First-principles data

When YSc2AlN4 (R-3m) (at 6 GPa) is calculated with PET-OMat-S (machine-learned potential) (remark: without LO-TO splitting), the highest zone-center phonon frequency is 667 cm⁻¹.